DFT results

Calculations on Mg7SiN6 [Ibam] with r2SCAN yield a net magnetic moment of 0.00 μB per atom.